DFT results

- low-density amorphous structure of InGaZnO₄ at 5.53 grams per cubic centimetre, Zn atom (bonded to 3 O at 1.87 to 2.04 Å), defect-free, quenched sample 8: LAK on r2SCAN geometries (remark: such values missed their lab check; a learned potential made the glass; the sign means little, as η is near 1) ⁶⁷Zn NQCC (C_Q) 46.3 MHz